Y2Ni3RuP4 (P-4m2) by r2SCAN => plasma frequency 3.05 eV, rms Fermi velocity 4.83 ×10⁵ m/s, resistivity times mean free path 27.6 ×10⁻¹⁶ Ω m², lowest plasma frequency 2.58 eV, highest plasma frequency 3.27 eV, resistivity times mean free path along best axis 23.7 ×10⁻¹⁶ Ω m²
Ca2Ni3PtP4 (P-4m2) by r2SCAN => interband ε2 (3 eV) 9.0, interband ε2 (5 eV) 7.9
TiV2Al3 (Cmmm) by r2SCAN => magnetic moment 0.00 μB/atom
C₁₀H₁₂N₄O₅S (P1) by r²SCAN+rVV10 => elastic constant (C11) 28.6 GPa, elastic constant (C12) 21.8 GPa, elastic constant (C13) 10.8 GPa, elastic constant (C22) 30.5 GPa, elastic constant (C23) 10.3 GPa, elastic constant (C33) 41.2 GPa
ErBiO₄ (C2/c) by r2SCAN => electron mass (along c) 0.29 m_e, electron mass (along b) 0.38 m_e, electron mass (normal to the bc plane) 0.39 m_e
Ag₂ScAlTe₄ (I-4) by r²SCAN+rVV10 => mean Bader basin volume (Ag) 25.3 Å³, mean Bader basin volume (Sc) 13.9 Å³, mean Bader basin volume (Al) 8.4 Å³, mean Bader basin volume (Te) 45.4 Å³
ordered BaTe₀.₅Se₁.₅ (Immm) by r²SCAN+rVV10 => permittivity at 633 nm (ε1) 4.0, permittivity at 633 nm (ε2) 1.3
BaSr₂Au₉ (R-3m) by r2SCAN => nearest neighbours (Au–Au) 2.85 Å, nearest neighbours (Sr–Au) 3.32 Å, nearest neighbours (Ba–Au) 3.33 Å